[optB88-vdW//rev-vdW-DF2] reaction Si3H8* + F* → SiH3SiH2SiH2* + HF* on the Si/Ti-terminated Ti5Si3(0001) surface (remark: not checked against measurements; the program warned about an electronic state; an adsorbate has partly split): ΔE_rxn (species adsorbed separately) = 1.73 eV